When SrRuIrAs2 (space group I-4m2) is calculated with DFT-r2SCAN, the 4p-projected electron count per As site in the occupied bands is 3.7 and the As 4p-band center vs. E_F (occupied states) is -4.64 eV.